First-principles data

With r²SCAN+rVV10, we obtain for NpCmPo6 (Amm2, No. 38) an energy of formation of -0.79 eV/atom.

With r2SCAN meta-GGA, we obtain for SnV8 (I4/mmm, No. 139) an energy of formation of -0.03 eV/atom.

With r²SCAN+rVV10, we obtain for C12H10CoN2O6 (C2/c, No. 15) an energy of formation of -0.45 eV/atom.

With r2SCAN meta-GGA, we obtain for WTiP2 (Imm2, No. 44) an energy of formation of -0.88 eV/atom.

With r2SCAN meta-GGA, we obtain for AlZnCuNi (F-43m, No. 216) an energy of formation of -0.33 eV/atom.

Calculations on Al7Se10 (R32, No. 155) with r²SCAN+rVV10 yield an energy of formation of -0.97 eV/atom.

With r2SCAN meta-GGA, we obtain for Mn5B2P (I4/mcm, No. 140) an energy of formation of -0.43 eV/atom.

Calculations on Pt3La2As (Fmmm, No. 69) with r2SCAN meta-GGA yield an energy of formation of -1.27 eV/atom.

With r²SCAN+rVV10, we obtain for Dy2LaRb3Te6 (C2/m, No. 12) an energy of formation of -1.68 eV/atom.

Calculations on Sn2Ga2Zr5 (Cmce, No. 64) with r2SCAN meta-GGA yield an energy of formation of -0.61 eV/atom.

Calculations on RhCrV2 (P4/mmm, No. 123) with r2SCAN meta-GGA yield an energy of formation of -0.22 eV/atom.

With r²SCAN+rVV10, we obtain for Rb3Ce3TiS8 (R-3m) an energy of formation of -1.95 eV/atom.

With r2SCAN meta-GGA, we obtain for AlZnCuY (F-43m, No. 216) an energy of formation of -0.37 eV/atom.

Calculations on Cs2CdCr4O14·2H2O (P-1) with r2SCAN meta-GGA yield an energy of formation of -1.71 eV/atom.

With r2SCAN meta-GGA, we obtain for HfY2Ge2 (P4/mbm, No. 127) an energy of formation of -0.81 eV/atom.

Calculations on Sc3SiC (Pm-3m) with r2SCAN meta-GGA yield an energy of formation of -0.78 eV/atom.